DFT results

crystal & functional & remark & result \\
\hline
cubic LaSb(100)/zinc-blende BeTe(100) stack & r²SCAN+rVV10 & - & shortest interfacial contact distance 2.39 Å; interfacial dipole -0.98 eV \\
β-Ga2O3(001) contacted by ScCo & r²SCAN with HSE06 band edges & this method failed its lab check & Schottky barrier height for electrons -0.07 eV; Schottky barrier height for holes 4.26 eV \\
InBi on Si(001) & r2SCAN meta-GGA & - & interfacial energy 0.80 J/m² \\
cubic ScAl3(100)/tetragonal TiAl3(001) stack & r²SCAN+rVV10 & - & work of separation 3.05 J/m²; shortest interfacial contact distance 2.57 Å; work function of ScAl3 minus that of TiAl3 0.05 eV \\